First-principles data

- non-crystalline InGaZnO4 formed by cooling at 270 kelvin per picosecond, O atom (neighbours Ga at 1.87 Å (which has 4 O), Ga at 1.88 Å (4 O), Zn at 2.01 Å (3 O); 2.83 Å from the defect) at an O vacancy (charge +1; the missing O was bonded to 1 In and 3 Zn; nearest metals In at 1.6 Å, Zn at 1.9 Å, Zn at 2.3 Å, Zn at 2.4 Å and Ga at 3.6 Å): DFT (r2SCAN) (remark: not checked against measurements; a learned potential made the glass; this form is never the stable one in HSE06) ¹⁷O isotropic hyperfine coupling constant -39.7 MHz, principal ¹⁷O HFCC (smallest in magnitude) -27.2 MHz, intermediate-magnitude principal value of the ¹⁷O hyperfine tensor -27.2 MHz, ¹⁷O HFC tensor principal value of greatest magnitude -64.8 MHz
- gas-phase reaction ZnMe2(NCMe) → ZnMe2 + MeCN, NCMe: acetonitrile: ωB97M-V//PBE0-D3(BJ) (remark: not checked against measurements; a ligand is only loosely held) bond dissociation energy at 298 K (as an enthalpy) 13.7 kJ mol⁻¹, Gibbs free energy of reaction at 298 K and 1 bar -16 kJ mol⁻¹, Gibbs free energy of reaction at 500 K and 1 bar -40 kJ mol⁻¹, Gibbs free energy of reaction at 700 K and 1 bar -64 kJ mol⁻¹
- O vacancy near the interface of amorphous Al2O3 on cubic bixbyite In2O3(001), 5.2 Å into the amorphous Al2O3 from interface 1, total charge 0, reaction: the O vacancy + H2 → 2 H on its cations: RPBE + transition-state theory with a kT/h prefactor (remark: one path at one site in one model; not checked against measurements) log10(kf/s⁻¹) with zero-point energy correction at 125 °C 0.7, log10(kf/s⁻¹) with zero-point energy correction at 400 °C 5.9, zero-point-corrected log10 of the reverse reaction rate in s⁻¹ at 125 °C -14.0, zero-point-corrected log10 of the reverse reaction rate in s⁻¹ at 400 °C -2.8
- methylated amorphous SiO2 with 2.8 Si-CH3/nm² and 1.4 OH/nm² (model of SiOCH), reaction O-H* + Hf(NO3)4 → O-Hf(NO3)3* + HNO3, supercell area of 1.45 nm²: r²SCAN+rVV10 (remark: one patch of a glass that a learned potential made; the saddle covers only an earlier part of the step; the slab may have a lower form) Bader atomic charge of the H atom taking part in the reaction, at the transition state 0.65 e, Bader atomic charge of the Hf atom taking part in the reaction, at the transition state 2.72 e
- reactant complex of the gas-phase abstraction TiCpCl3 + SiH3 → TiCpCl2 + SiH3Cl, multiplicity = 2: ωB97M-V//ωB97X-D3(BJ) (remark: not checked against measurements) enthalpy relative to the separated reactants at 298 K -5.7 kJ mol⁻¹
- a shorted capacitor of wurtzite GaN (0001) between Ti(0001) electrodes, 8 cation planes thick, hcp Ti strained to fit the film, single domain, at the interface that the polarization points away from: r²SCAN+rVV10 (remark: not checked against measurements; an electrode reconstructed; an interface reacted) interplanar distance from the film's interfacial cation layer to the nearest electrode plane 2.19 Å, Δz_buckling (first electrode layer) 0.57 Å, electrode Bader charge (half nearest the interface) 18.12 e/nm², mean QTAIM charge of the outermost N atoms in the film -1.78 e, maximum protrusion of film nitrogen beyond the film's outermost cations 3.55 Å
- clean GaN(10-10), strained by +3.0% in its plane, reaction NH3(g) → NH2* + H* (dissociative adsorption; NH2 goes to the Ga atom and H to the N atom) at two bonded surface atoms (bare Ga and bare N), 1.40 nm² cell: transition-state theory on HSE06-D3(BJ)//r²SCAN+rVV10 (remark: r2SCAN+rVV10 missed its lab check on barriers) log10 k (s⁻¹) for barrier crossing from the adsorbed state, 700 °C 9.8, log10 k (s⁻¹) for barrier crossing from the adsorbed state, 900 °C 10.4, log10 k (s⁻¹) for barrier crossing from the adsorbed state, 1100 °C 10.8
- BCl(CH3)2···Al(CH3)Cl2 product complex formed by gas-phase ligand exchange between B(CH3)3 and AlCl3, spin multiplicity 1: ωB97X-D3(BJ) entropy relative to the separated reactants at 298 K and 1 bar -138.3 J/(mol K), Σq_Hirshfeld (atoms of reactant 1) 0.04 e
- the reaction Al(CH3CH(CH2)CH3)2(CH2CHCH2)* → Al(CH3CH(CH2)CH3)2* + CH2CHCH2* on Al/Rh-terminated RhAl(110): harmonic transition-state theory on RPBE//rev-vdW-DF2 (remark: the barrier may be far too high, as the path may not begin at the reactant's lowest pose; the path may not begin at the reactant's pose; no saddle was found on the path) log10 of the reverse reaction rate per site in s⁻¹ at unit coverages and 300 °C 5.8, reactive sticking coefficient at 300 °C (log10) -3.9
- gaseous GeH2(CO)⁻, doublet, anion of: carbonyldihydridogermanium: ωB97X-D3(BJ) Hirshfeld partial charge on germanium -0.28 e, Hirshfeld charge q(H) per atom -0.15 e, CO ligand charge (Hirshfeld) -0.43 e, Hirshfeld ρs(Ge) 0.26, Hirshfeld spin density on each hydrogen atom 0.01, Hirshfeld fragment spin population ρ_spin of the carbonyl ligand 0.72
- the gas-phase ion-pair formation e⁻ + SnBr3I → SnBr2I⁺ + Br⁻ + e⁻: CCSD(T)//ωB97X-D3(BJ) (remark: not checked against measurements) thermochemical threshold at 0 K 7.68 eV
- zinc blende silicon carbide, point defect H(i), most stable configuration of each charge state: DFT (r2SCAN) (remark: not checked against measurements) relaxation volume for q = -1, EF at the VBM 2.4 Å³, relaxation volume in charge state -1 with the Fermi level at the conduction band minimum 2.9 Å³, change in formation energy per unit tensile biaxial strain in the (001) plane for charge state -1 with the Fermi level at the valence band maximum -46 meV/%, strain sensitivity of the charged-state formation energy at the VBM, q = -1, uniaxial tensile stress along [110], signed per unit tensile strain -25 meV/%
- Si2Cl6 adsorbed on bare Co(0001), coverage 1.19 per nm², intact: r²SCAN+rVV10 (remark: at best metastable, as a reacted form is lower in r2SCAN+rVV10) adsorbate charge state from Bader charge analysis (net charge, electron gain negative) -0.08 e, adsorbate-induced work-function shift, Δφ -0.66 eV, adsorbate magnetic moment, Hirshfeld spin analysis, magnitude 0.06 μ_B
- hydroxylated monoclinic HfO2(-111) surface (2.3 terminal OH/nm², 2.3 bridging OH/nm²), surface O atom (bonded to 2 H and Hf; donating an H bond to O; 0.4 Å above the adsorbate-free surface's top heavy atom) beside reacted EtCOOH (split into C3H5O2 (on Hf) and H (on O)), coverage = 0.76/nm2: PBEsol ΔSCF on r²SCAN+rVV10 geometries (remark: its lab check passed, but had no case like this; other products may be lower) O 1s XPS peak position on a binding-energy scale zeroed at the adsorbate-free surface's vacuum level and calibrated with one measured line 538.36 eV, O 1s core-level shift with respect to the substrate line 3.02 eV
- the first intermediate in the aqueous cleavage of the Si-N bond of Si(NH2)3-NHSiH3 (a cluster model of silicon nitride) by OH⁻, 3 further explicit waters, etchant at 1 mol/L, associative path; at this point: adduct: ωB97M-V/SMD//B3LYP-D4 bond order (Wiberg) of the Si–N linkage to the departing fragment 0.70, charge of the central Si in Knizia's intrinsic atomic orbital scheme 1.70 e, intrinsic atomic orbital (IAO) charge of the departing nitrogen -1.18 e, Si-O Wiberg bond order (new bond) 0.50
- c-boron nitride, point defect Cl(N), net charge: +1, unpaired electrons: 1: DFT (PBEsol) (remark: rough, as a distortion around the defect is nearly unstable; rough, as it relaxed to another structure than r2SCAN's; that move may be an artifact of one k-point) Cl–B stretching force constant for the nearest B atom 7.0 eV/Å², bond-stretching force constant between chlorine and each of its 2nd to 4th closest boron atoms 1.9 eV/Å²
- *AlH(CH3)2Cl → *AlH(CH3)2 + *Cl on theta-CuAl2(001) (Al-terminated): RPBE//rev-vdW-DF2 (remark: this method puts whole depositions too far uphill; an adsorbate has partly split) ΔE of reaction with adsorbates at infinite separation -0.04 eV
- a shorted capacitor of wurtzite Al0.67Sc0.33N (0001) between Zr-ended ZrB2(0001) electrodes, 8 cation planes thick, ordered alloy with zigzag chains of the rarer cation, AlB2-type ZrB2 strained to fit the film, abrupt single-domain model, at the interface that the polarization points toward: r²SCAN+rVV10 (remark: not checked against measurements) interplanar distance from the film's interfacial cation layer to the nearest electrode plane 2.45 Å, Δz_buckling (first electrode layer) 0.04 Å, electrode Bader charge (half nearest the interface) 3.10 e/nm², mean QTAIM charge of the outermost N atoms in the film -2.25 e, maximum protrusion of film nitrogen beyond the film's outermost cations -0.46 Å
- gaseous MoCl4(OEt)⁺, singlet, cation of: tetrachloro(ethoxo)molybdenum: ωB97X-D3(BJ) (remark: the ion is at best metastable) largest chlorine–molybdenum–oxygen bond angle 168 °
- Sc-substituted wurtzite AlN (27.1% cation-site substitution), fully relaxed, single Al35Sc13N48 SQS: DFT (PBEsol) (remark: the same calculation in HSE06 missed its lab check) calculated band gap Eg (counting any defect levels) 3.42 eV
- HF-promoted cleavage of the Si–F bond by H2O in aqueous Si(OSiH3)2(OH)–F (a model cluster for fluorinated SiO2), 1 M etchant, 3 more waters treated explicitly, associative channel: PBE0-D3(BJ)/SMD//B3LYP-D4 (remark: this method missed its lab check) effective activation Gibbs energy at 25 °C (maximum rise above the lowest preceding minimum, reactants included) 77.8 kJ mol⁻¹, lg(k/s⁻¹) per bond from Eyring theory at 25 °C and c(etchant) = 1 mol/L -0.8
- clean Ru(0001), C atom (in C3NiO3; bonded to O and Ni) of the adsorbed product of the step Ni(CO)4 → Ni(CO)3* + CO*, coverage = 0.99/nm2: RPBE ΔSCF on r²SCAN+rVV10 geometries (remark: its lab check passed, but had no case like this; the product may have lower forms) binding energy Eb of the carbon 1s level with respect to the Fermi energy after calibration to one experimental line 285.62 eV
- cleavage of the Si–Cl bond by water, assisted by HF, in the SiH2(SiH3)–Cl cluster model of halogen-etched silicon in aqueous solution, 1 M etchant, 3 more waters treated explicitly, associative channel: ωB97M-V/SMD//B3LYP-D4 (remark: this method missed its lab check; no saddle was found, so a constrained structure stands in for it) electronic energy of the Si–O bond-forming first transition state with respect to the separated reactants -15.3 kJ mol⁻¹
- (110) titanium nitride surface (Fm-3m), slab thickness 16.5 Å, stepped cleavage surface, lateral cell dimensions 4.23 × 5.98 Å, Ti at depth 0.19 Å from the uppermost atom: DFT (r2SCAN) (remark: r2SCAN probably overstates the clean faces' magnetism) net Bader charge 1.80 e, closest Ti-N contact 1.913 Å